CdPbS2 (P4/mmm) was studied in r2SCAN+SOC, where its DOS near E_F (about ±0.4 eV) equals 0.119 states/eV per atom and its energy of mixing ΔE_mix (reference states: PbS and CdS, both in space group Fm-3m) equals 80.39 meV atom⁻¹.

Pd4TiZrHf6 (I4mm, #107) was studied in v2-sregTM, where its DOS near E_F (about ±0.4 eV) equals 0.701 states/eV per atom.

Within MS-B86bl, KSe8 (I-4m2) (remark: doubtful: it relaxed to a cell whose proportions differ from the given one's by over 8%) is found to have a DOS near E_F (about ±0.4 eV) of 0.553 states/eV per atom.

Within GGA-PBEsol, ZrSc2Pt3Pd3In3 (Imm2) (+1% biaxial strain in the (100) plane) is found to have a DOS near E_F (about ±0.4 eV) of 0.519 states/eV per atom, a strain energy per atom of 2.430 meV atom⁻¹ and an average of the two in-plane principal stresses (tension taken as positive) of 2.185 GPa.

Within DFT-LDA, Sn4In4AgCu (Amm2, #38) is found to have a DOS near E_F (about ±0.4 eV) of 0.451 states/eV per atom.

Zr6MoTi2N3 (C2/m, #12) (-3% uniaxial strain along [010]) was studied in GGA-PBEsol, where its DOS near E_F (about ±0.4 eV) equals 0.718 states/eV per atom, its strain energy per atom equals 5.930 meV atom⁻¹ and its uniaxial stress (tension positive) equals -3.833 GPa.

Within optB86b-vdW, Sn2PbBa3O9 (P-3m1, #164) is found to have a DOS near E_F (about ±0.4 eV) of 0.333 states/eV per atom.

Within GGA-PBEsol, AlGa7N5As3 (P3m1, #156) (-3% biaxial strain in the (0001) plane) is found to have a DOS near E_F (about ±0.4 eV) of 0.113 states/eV per atom, a strain energy per atom of 21.33 meV atom⁻¹ and an average of the two in-plane principal stresses (tension taken as positive) of -7.952 GPa.